Calculated properties

* intermetallic LaNi6Ga6 (#71): r²SCAN average Bader volume of La 19.0 Å³, average Bader volume of Ni 12.8 Å³, average Bader volume of Ga 14.1 Å³
* titanium tantalum boride (Ti3Ta2B6) (#65): r²SCAN average Bader volume of Ti 8.8 Å³, average Bader volume of Ta 14.0 Å³, average Bader volume of B 9.7 Å³
* ZrMn2C2 (P-3m1): r²SCAN average Bader volume of Zr 12.0 Å³, average Bader volume of Mn 9.7 Å³, average Bader volume of C 11.5 Å³
* zinc gallium bromide (ZnGa2Br8) (#12): r²SCAN+rVV10 average Bader volume of Zn 11.6 Å³, average Bader volume of Ga 12.6 Å³, average Bader volume of Br 36.5 Å³
* C8H10Li4O13 (#20): r²SCAN+rVV10 average Bader volume of Li 3.2 Å³, average Bader volume of H 3.5 Å³, average Bader volume of C 5.4 Å³, average Bader volume of O 16.9 Å³
* lanthanum platinum copper phosphide (La2Pt4CuP3) (#115): r²SCAN average Bader volume of La 19.9 Å³, average Bader volume of Pt 20.1 Å³, average Bader volume of Cu 12.2 Å³, average Bader volume of P 15.6 Å³
* Y3MnGa12 (P4/mmm): r²SCAN average Bader volume of Y 15.2 Å³, average Bader volume of Mn 13.4 Å³, average Bader volume of Ga 19.5 Å³
* intermetallic Sr2In17 (#166): r²SCAN average Bader volume of Sr 20.7 Å³, average Bader volume of In 28.5 Å³
* intermetallic Zn5Bi (#191): r²SCAN average Bader volume of Zn 15.7 Å³, average Bader volume of Bi 28.3 Å³
* lanthanum rhodium tin antimonide (La2Rh4Sn3Sb) (#115): r²SCAN average Bader volume of La 22.6 Å³, average Bader volume of Rh 22.1 Å³, average Bader volume of Sn 20.9 Å³, average Bader volume of Sb 22.2 Å³
* hafnium zirconium copper silicide (HfZr2Cu4Si4) (#71): r²SCAN average Bader volume of Hf 14.6 Å³, average Bader volume of Zr 13.6 Å³, average Bader volume of Cu 13.0 Å³, average Bader volume of Si 17.1 Å³
* intermetallic MoNiPt6 (#123): r²SCAN average Bader volume of Mo 11.9 Å³, average Bader volume of Ni 10.3 Å³, average Bader volume of Pt 16.0 Å³
* AgPdPtO4 (Imma): r²SCAN average Bader volume of Ag 19.9 Å³, average Bader volume of Pd 13.7 Å³, average Bader volume of Pt 13.0 Å³, average Bader volume of O 10.9 Å³
* intermetallic Ca2NiGa3 (#8): r²SCAN average Bader volume of Ca 14.0 Å³, average Bader volume of Ni 20.4 Å³, average Bader volume of Ga 23.5 Å³
* CuMgP2O7 (P-1): r²SCAN+U average Bader volume of Cu 10.0 Å³, average Bader volume of Mg 5.2 Å³, average Bader volume of P 2.8 Å³, average Bader volume of O 14.7 Å³
* beta-Gd2B4O9: r²SCAN average Bader volume of Gd 13.8 Å³, average Bader volume of B 1.2 Å³, average Bader volume of O 12.1 Å³
* europium cobalt oxide (Eu2Co3O8) (#12): r²SCAN+U average Bader volume of Eu 15.9 Å³, average Bader volume of Co 7.1 Å³, average Bader volume of O 11.9 Å³
* Tl2Hg(SeO3)2 (#166): r²SCAN average Bader volume of Tl 26.6 Å³, average Bader volume of Hg 18.2 Å³, average Bader volume of Se 15.4 Å³, average Bader volume of O 14.9 Å³
* Fe2P-type Pt2Ge (P-62m): r²SCAN average Bader volume of Pt 17.5 Å³, average Bader volume of Ge 11.4 Å³
* barium tin sulfide (BaSnS2) (#14): r²SCAN+rVV10 average Bader volume of Ba 26.8 Å³, average Bader volume of Sn 26.7 Å³, average Bader volume of S 30.9 Å³
* CaTeO3·H2O (#14): r²SCAN+rVV10 average Bader volume of Ca 11.8 Å³, average Bader volume of H 1.5 Å³, average Bader volume of Te 19.7 Å³, average Bader volume of O 15.9 Å³
* strontium palladium copper phosphide (SrPdCuP2) (#119): r²SCAN average Bader volume of Sr 16.6 Å³, average Bader volume of Pd 18.0 Å³, average Bader volume of Cu 13.1 Å³, average Bader volume of P 18.9 Å³
* silver sodium nitrite (#43): r²SCAN average Bader volume of Na 8.6 Å³, average Bader volume of Ag 20.9 Å³, average Bader volume of N 10.3 Å³, average Bader volume of O 14.9 Å³
* alpha-CeIr2Si2: r²SCAN average Bader volume of Ce 18.7 Å³, average Bader volume of Ir 20.9 Å³, average Bader volume of Si 12.2 Å³
* strontium gold zinc germanide (Sr2Au4ZnGe3) (#115): r²SCAN average Bader volume of Sr 18.8 Å³, average Bader volume of Au 25.6 Å³, average Bader volume of Zn 15.4 Å³, average Bader volume of Ge 19.1 Å³
* MnPt2Zn6 (C2/m): r²SCAN average Bader volume of Mn 11.1 Å³, average Bader volume of Pt 20.1 Å³, average Bader volume of Zn 12.7 Å³
* intermetallic ZrPdPtAu (#119): r²SCAN average Bader volume of Zr 12.3 Å³, average Bader volume of Pd 16.5 Å³, average Bader volume of Pt 19.6 Å³, average Bader volume of Au 18.8 Å³
* Ba3Sr2Cu (C2/m): r²SCAN average Bader volume of Ba 47.1 Å³, average Bader volume of Sr 71.8 Å³, average Bader volume of Cu 43.1 Å³
* LiGdS2 (R-3m): r²SCAN average Bader volume of Li 4.0 Å³, average Bader volume of Gd 16.3 Å³, average Bader volume of S 31.7 Å³
* RbCu2IBr2 (#11): r²SCAN+rVV10 average Bader volume of Rb 28.3 Å³, average Bader volume of Cu 13.9 Å³, average Bader volume of I 42.0 Å³, average Bader volume of Br 35.7 Å³
* scandium palladium arsenide (Sc2Pd8As) (#123): r²SCAN average Bader volume of Sc 9.9 Å³, average Bader volume of Pd 17.6 Å³, average Bader volume of As 14.3 Å³
* intermetallic ScTi2Sn (#63): r²SCAN average Bader volume of Sc 13.0 Å³, average Bader volume of Ti 15.7 Å³, average Bader volume of Sn 36.4 Å³